Ca2O4Si [P21/c]
functional: r²SCAN
square root of the a-axis mean-square displacement of Ca at 298 K: 0.077 Å
rms vibrational amplitude of Ca in the b direction at 298 K: 0.080 Å
rms vibrational amplitude of calcium in the c direction at 298 K: 0.081 Å
square root of the a-axis mean-square displacement of Si at 298 K: 0.069 Å
rms vibrational amplitude of Si in the b direction at 298 K: 0.069 Å
rms vibrational amplitude of silicon in the c direction at 298 K: 0.070 Å